Simulation summary

[HSE06@PBE] HfZrO₄ (Pc), +2.4% strain along [010], no Poisson relaxation: calculated minimum direct energy gap = 6.243 eV